Computed values

[HSE06 on r²SCAN+rVV10 geometries] layered hexagonal AlN co-doped with 8.33 cat% Zn and 8.33 cat% Zr, held flat, in-plane lattice fixed to that of wurtzite (0001) at +3% biaxial strain, one Al40Zn4Zr4N48 special quasirandom structure (remark: not checked against measurements): energy relative to the wurtzite film = 170.9 meV per formula unit
[RPBE ΔSCF on r²SCAN+rVV10 geometries] (2×2)-O_hcp/Ru(0001) at θ_O = 0.25, C atom (bonded to 3 H and O) of intact adsorbed Hf(MeCp)2Me(OMe), adsorbed at an areal density of 0.57/nm² (remark: not checked against measurements; at best metastable, as a reacted form is lower): core-level C 1s binding-energy shift (relative to C bonded to 3 H and O in gaseous Hf(MeCp)2Me(OMe), after adding the adsorbate-free surface's work function) = -1.08 eV
[DFT (r2SCAN)] zinc-blende Si0.5Ge0.5 (F-43m), pair made of a P-on-Ge substitution and interstitial O (P_Ge–O_i), an ordered alloy, charge +1, Cs symmetry, atom: the defect's P, with 4 Si and 1 O as neighbours: single-atom (Einstein) wavenumber (stiffest axis, with all other atoms held) = 371 cm-1, single-atom (Einstein) wavenumber (middle axis, with all other atoms held) = 328 cm-1, single-atom (Einstein) wavenumber (softest axis, with all other atoms held) = 312 cm-1
[r²SCAN+rVV10 on r²SCAN geometries] AlN (P63mc), (10-10) cleavage with Mn replacing Al atoms at the fracture plane, WZ phase, Mn coverage of the plane 1.62 nm⁻² = 1 per 4 primitive surface cells, cell charge q = 0, interlayer distance at the cut 1.79 Å, both surfaces Al–N terminated (remark: not checked against measurements): change in the rigid work of separation per Mn atom (from the pure crystal's) = -1.55 eV, peak traction (in rigid separation, estimated at r2SCAN's peak opening) = 42.5 GPa, relative change in the peak traction (from the pure crystal's, estimated at r2SCAN's peak opening) = -6.2 %
[optB88-vdW//rev-vdW-DF2] CH2CHCH2* dissociation to CH2CHCH* + H* on the (100) face of Ni-terminated δ-Ni2Si, axes chosen so that b < a < c, carrying 11.5 Si per nm², simulation cell of 1.05 nm² in the surface plane (remark: the same calculation in rev-vdW-DF2 missed its lab check on clean surfaces' barriers; the surface itself rearranges; the layer rearranges into a higher form than its reference, and a lower one may exist; the barrier may be too high, as the path starts above the reactants' lowest state): reverse activation barrier from the separately adsorbed products = 1.31 eV
[RPBE//rev-vdW-DF2] AlH(CH3)2(ad) → Al(CH3)2(ad) + H(ad) on Al/Sc-terminated Al3Sc(111) precovered with 8.6 × 10¹⁴ Cl atoms/cm², simulation cell of 1.16 nm² in the surface plane (remark: the saddle has no imaginary mode on a rigid slab; the layer rearranges into a higher form than its reference, and a lower one may exist; the top lies below the separated reactants or products): activation barrier from the adsorbed reactant = -0.01 eV
[hybrid DFT (HSE06)] ordered Hf0.5Zr0.5O2 (P21), interstitial Pd (Pd_i), ordered compound, μi set to the pure elements (remark: a lower state may be missing; the guest may have taken a host atom's site; a hybrid suits this metal reservoir poorly; not checked against measurements): formation energy with Fermi level at valence band top (charge -2) = 14.10 eV
[ωB97M-V/SMD//B3LYP-D4] H2O2 cleavage of the Al-N bond in AlCl2(H2O)-NHAl(OH)2(H2O), a cluster model of AlN, in aqueous solution, with the O-O bond of H2O2 left intact, 1 M etchant, 3 extra explicit solvent waters, competing path to the lowest found, bond from metal to incoming group forms first (remark: this method missed its lab check; the metal has fewer neighbors than in many solids, so may react far more easily than its film; the metal may hold too few waters; ωB97M-V's barriers on metals are below measured ones; forms with a further bridge, which can be much lower, were left out): Gibbs energy barrier at 25 °C (largest rise from the reactants or any minimum reached first) = 82.3 kJ/mol
[r²SCAN+rVV10] zinc blende Zn0.67Mg0.33O doped with Ge on 4.17% of cation sites, charge-compensated by cation vacancies on 4.17% of cation sites, fully relaxed Zn28Mg16Ge2O48 supercell, one special quasi-random structure (remark: not checked against measurements): lattice constant a = 4.550 Å
[DFT (r2SCAN)] AlV2C (P63/mmc), B at a vacancy trap on the V sublattice, B coordinated by 3 C (remark: not checked against measurements): binding energy of interstitial B to the vacancy (positive if they attract, without zero-point energy) = 1.84 eV, binding energy of interstitial B to the vacancy (positive if they attract, with zero-point energy) = 1.82 eV
[DFT-LDA] a bilayer of SnSSe (S-Sn-Se from the bottom) sliding from AbC AcB to AbC BaC stacking, sites lettered from the bottom, anions in capitals (remark: not checked against measurements): lattice constant (fixed at the lone layer's) = 3.696 Å, change in the electrostatic potential step (vacuum above minus below) = -88.6 mV, switchable 2D polarization (half the magnitude of the change in the vertical dipole per area) = 0.392 pC/m, sliding barrier (out of AbC BaC stacking) = 34.36 meV per unit cell, sliding barrier per area (out of AbC BaC stacking) = 2.904 meV/Å², sliding barrier (out of AbC AcB stacking) = 19.10 meV per unit cell
[r²SCAN+rVV10] Si(110) covered with hydrogen except at the reacting site, band of the Si-H stretch of SiH bonded to three Si (4 modes per cell) beside the reacting site before the step GeCl4(g) → GeCl3* + Cl* (at two bonded surface atoms (bare Si and bare Si)), lateral cell size 1.3 nm²: harmonic wavenumber of the band's lowest mode = 2132 cm-1, harmonic wavenumber of the band's highest mode = 2155 cm-1, harmonic wavenumber (as seen by a field normal to the surface) = 2145 cm-1, harmonic wavenumber (as seen by a field parallel to the surface) = 2140 cm-1
[PW6B95-D3(BJ)//ωB97X-D3(BJ)] pre-reactive complex in the gas-phase insertion reaction of PtCl2(CO)2 with GeH2 to give Pt(GeH2Cl)Cl(CO)2, S = 0 (remark: not checked against measurements): enthalpy at 298 K relative to the separated reactants = -69.0 kJ/mol
[binary-encounter-Bethe (BEB) theory on G0W0 levels//ωB97X-D3(BJ)] gaseous CoCl2(C2H4), name: dichloro(ethylene)cobalt (remark: not checked against measurements): total electron-impact ionization cross section at 100 eV = 14.7 Å², total electron-impact ionization cross section at 200 eV = 12.2 Å², total electron-impact ionization cross section at 500 eV = 7.49 Å², total electron-impact ionization cross section at 1000 eV = 4.64 Å²
[r²SCAN ΔSCF] m-HfO2(010) with TiN(001) top and bottom electrodes, N atom (bonded to 4 Ti at 1.97 to 2.23 Å and 1 La at 2.36 Å; bonded to the added La; in the electrode's outer plane) at La on Ti's site (1.0 Å outside the electrode's outer plane) in a stack (remark: atoms' shifts narrowly missed their lab check; one small model of the interface; the stack has a lower, rebuilt form; includes a wider rearrangement of the stack): core-level N 1s binding energy (from the Fermi level, calibrated to one measured line) = 396.26 eV, core-level N 1s binding-energy shift (relative to the mean line inside the electrode without the defect) = -0.78 eV
[r²SCAN with a full core hole] a-InGaZnO4 cooled at a rate of 270 × 10¹² K/s, O atom (neighbours Ga at 1.88 Å (which has 4 O), Zn at 1.98 Å (4 O), In at 2.11 Å (5 O)), pristine structure from quench run 7, 1 eV line broadening, absolute energy scale set by the measured peak of ZnO (remark: such values missed their lab check; a learned potential made the glass): onset of the O K-edge absorption (where the cross-section reaches 0.25 Mb) = 531.71 eV, centroid of the O K-edge absorption (over 528 to 548 eV) = 538.45 eV, peak energy of the O K-edge absorption (1st of 4 peaks) = 533.0 eV, peak energy of the O K-edge absorption (2nd of 4 peaks) = 536.4 eV, peak energy of the O K-edge absorption (3rd of 4 peaks) = 538.4 eV, peak energy of the O K-edge absorption (4th of 4 peaks) = 545.1 eV
[binary-encounter-Bethe (BEB) theory on G0W0 levels//ωB97X-D3(BJ)] gaseous TiH3(SH), name: trihydrido(sulfanyl)titanium (remark: not checked against measurements): total electron-impact ionization cross section at 100 eV = 8.99 Å², total electron-impact ionization cross section at 200 eV = 6.93 Å², total electron-impact ionization cross section at 500 eV = 3.99 Å², total electron-impact ionization cross section at 1000 eV = 2.40 Å²
[transition-state theory on r²SCAN+rVV10] HfSiO4 in non-crystalline form, reaction Si-O + H2S → Si-SH + H-O of one molecule with one Si-O bond, for one 1.63 Å Si–O bond chosen for a low-energy transition state, attacked Si bonded to 4 O, leaving O bonded to 1 Si and 1 Hf with a bond angle of 121° (remark: not checked against measurements; a learned potential made the glass; other bonds change too; the highest of 2 saddles; includes the molecule's move from another atom, where it may react more easily; rough, as the saddle's unstable mode wasn't resolved; no tunnelling or back reaction): log10 of the prefactor in s⁻¹ (including the zero-point term, 25 °C) = 12.0, log10 of the prefactor in s⁻¹ (including the zero-point term, 400 °C) = 12.3, log10 of the prefactor in s⁻¹ (including the zero-point term, 900 °C) = 12.4
[DFT (r2SCAN)] monoclinic HfO2 (P21/c), Ba on Hf's site next to a vacancy of O, on the O site with 3 Hf neighbours at a mean 2.08 Å, net spin 0 μB at charge 0 and 1 μB at charge -1 (remark: from an extrapolated curve; such barriers missed their lab check, and real ones can be far lower): Marcus capture barrier (electron capture at charge 0) = 0.06 eV
[HISS + transition-state theory with r²SCAN prefactors] V_O in a-In-Zn-O (In:Zn = 1:1), independent structural model 2 with 162 atoms (remark: a learned potential made the glass; not checked against measurements): log10 of the defect's diffusivity in cm²/s (at 100 °C, Fermi level at the conduction band minimum, with trapping at charge 0) = -23.9
[DFT (r2SCAN)] a-InGaO (In:Ga = 2:1), In atom (bonded to 6 O; to 5 O without the defect; 3.18 Å from the defect) at an O vacancy (charge +2; the missing O was bonded to 4 In; nearest metals In at 2.1 Å, In at 2.2 Å, In at 2.4 Å, In at 2.7 Å and In at 3.2 Å) (remark: not checked against measurements; a learned potential made the glass; without the cell's charged background, about 0.2 eV higher per unit of positive charge; with the core hole its sign may differ): initial-state In 1s binding-energy shift (relative to its element's mean in the defect-free film) = -0.16 eV, initial-state In 1s binding-energy shift (relative to the same atom without the defect) = 0.00 eV
[transition-state theory on RPBE with r²SCAN+rVV10's prefactor] isolated Bi adatom at the A step of stepped Zn(0001) (square microfacet) (remark: the same calculation in r2SCAN+rVV10 missed its lab check on barriers; only a scale, as the barrier is under 3 kT): rate per path of descending the step by a hop (25 °C) = 2.3e+11 s⁻¹, rate per path of descending the step by a hop (100 °C) = 3.4e+11 s⁻¹, rate per path of descending the step by a hop (250 °C) = 5.1e+11 s⁻¹, rate per path of descending the step by a hop (400 °C) = 6.3e+11 s⁻¹
[PBE0-D3(BJ)//ωB97X-D3(BJ)] gas-phase reaction Pt(acac)2 + SiCl4 → Pt(acac)Cl + SiCl3OC(CH3)(CHC(CH3)(O)), acac: acetylacetonate (remark: not checked against measurements): reaction enthalpy at 298 K = 135.5 kJ/mol
[r²SCAN+rVV10] Ge(111) with a monolayer of H (one on each outermost Ge atom), etch step (*Ge)SiF3 + HCl(g) → *GeH + SiClF3(g) (HCl breaking the last Si-Ge back bond), periodic slab with a lateral area of 1.25 nm²: zero-point correction to the activation barrier (from the adsorbed state) = -0.05 eV, zero-point correction to the transition-state energy (relative to the separated reactants) = -0.02 eV, zero-point correction to the adsorption energy before reaction = 0.03 eV, zero-point correction to the reaction energy (from the separated reactants to the separated products) = 0.05 eV
[G0W0@ωB97X-D3(BJ)//ωB97X-D3(BJ)] gaseous InMe2(OSiMe3), name: dimethyl(trimethylsiloxo)indium (remark: not checked against measurements): binding energy of occupied level 8 (counted from the highest, with levels of like energy grouped) = 14.1 eV, binding energy of occupied level 9 (counted from the highest, with levels of like energy grouped) = 14.3 eV, binding energy of occupied level 10 (counted from the highest, with levels of like energy grouped) = 15.5 eV, binding energy of occupied level 11 (counted from the highest, with levels of like energy grouped) = 21.7 eV, binding energy of occupied level 12 (counted from the highest, with levels of like energy grouped) = 21.8 eV, binding energy of occupied level 13 (counted from the highest, with levels of like energy grouped) = 22.5 eV
[harmonic transition-state theory on RPBE//rev-vdW-DF2] SiF2I* → SiF2* + I* on the Si-terminated Mo5Si3(110) surface: log10 of the forward rate constant in s⁻¹ (200 °C) = 9.7, log10 of the forward rate constant in s⁻¹ (300 °C) = 10.2, log10 of the forward rate constant in s⁻¹ (400 °C) = 10.5, log10 of the backward rate constant in s⁻¹ (300 °C, per site at unit coverages) = 1.3
[hybrid DFT (HSE06)] YAG (Al5Y3O12) (Ia-3d), interstitial Cr (Cr_i) (remark: a lower state may be missing; this method missed its lab check on levels): zero phonon line (hole capture at charge +2) = 3.19 eV, relaxation energy (hole capture at charge +2) = 1.73 eV, mean phonon energy (hole capture at charge +2) = 64 meV, lower bound on the Huang Rhys factor (hole capture at charge +2) = 26.9, classical barrier to nonradiative capture (hole capture at charge +2) = 0.31 eV, emission peak if radiative (hole capture at charge +2) = 1.46 eV
[DFT (r2SCAN)] Si substituting for Ni in amorphous Ni50Zr50, avg. over sites (remark: this method missed its lab check; a learned potential made the glass; only 2 sites gave a value; sites were chosen for an easy hop of the host's atom): activation energy of the vacancy hop relative to Ni's own (barrier difference less binding) = 0.24 eV
[DFT (r2SCAN)] α-Al2O3 (R-3c), Cu on Al's site, net spin 2 μB at charge 0 and 1 μB at charge -1 (remark: such energies were too low in their lab check): vertical emission energy if radiative (electron capture at charge 0) = 3.69 eV, vertical photoionization energy (electron release from charge -1) = 5.81 eV, vertical emission energy if radiative (hole capture at charge -1) = 1.34 eV, vertical photoionization energy (hole release from charge 0) = 3.46 eV
[hybrid DFT (HSE06)] amorphous Al2O3/amorphous InGaZnO4 heterostructure, O atom (bonded to 1 N at 1.28 Å, 1 In at 2.24 Å and 1 Zn at 2.27 Å; bonded to the added N; 2.4 Å into the amorphous InGaZnO4 from the interface) at an O vacancy with added N (charge +5; 1.9 Å into the amorphous InGaZnO4 from the interface) in a stack (remark: one small model of the interface; includes a wider rearrangement of the stack; an unsure alignment; atoms move off their sites; the passivant doesn't stay bonded at the defect): intrinsic-atomic-orbital (IAO) charge of O (ground state) = -0.43 e
[LAK on r²SCAN geometries] a-GaZnO (Ga:Zn = 2:1), O atom (neighbours Ga at 1.83 Å (which has 3 O), Ga at 1.88 Å (4 O), Zn at 2.17 Å (4 O); 3.16 Å from the defect) at an O vacancy holding one H (charge 0; as H on metal; the missing O was bonded to 2 Ga and 2 Zn; nearest metals Ga at 1.8 Å, Ga at 2.0 Å, Zn at 2.1 Å, Zn at 2.7 Å and Zn at 2.8 Å) (remark: not checked against measurements; a learned potential made the glass; this form is never the stable one in HSE06): isotropic ¹⁷O hyperfine coupling = -53.7 MHz, principal ¹⁷O hyperfine value (smallest in size) = -46.6 MHz, principal ¹⁷O hyperfine value (middle in size) = -46.9 MHz, principal ¹⁷O hyperfine value (largest in size) = -67.5 MHz
[r²SCAN+rVV10] GeS2 in non-crystalline form, one Kr atom (remark: not checked against measurements; a learned potential made the glass): solution energy at the lowest site (from the free gas, negative if bound, median over 5 cells) = -0.20 eV, solution energy at the lowest site with zero-point energy (from the free gas, negative if bound, median over 5 cells) = -0.19 eV